DFT results

HSE06 predicts that a (100)-oriented CrLiO7P2 surface (P21) (top layer O, then O, from the bulk band edges) has an E_vac − E_VBM of 9.08 eV.